Ag2MnSnS4 (space group I-42m) by DFT (LDA) → atomic volume 21.8 Å3/atom
CdIn (space group Pmmn), -4.5% biaxial strain in the (001) plane, other dimensions held by DFT-PBEsol (remark: doubtful) → Fermi velocity averaged over the Fermi surface 12.46 10⁵ m/s, elastic strain energy 40.84 meV/atom
Ga3B2N5 (space group I-4m2) by PET-OMat-S (machine-learned potential) (remark: without LO-TO splitting) → highest phonon wavenumber at q = 0 (without LO–TO splitting) 1002 cm-1
Sn2Cd2P2IBr, 2D sheet by DFT (LDA) (remark: doubtful) → electron affinity (EA) 4.66 eV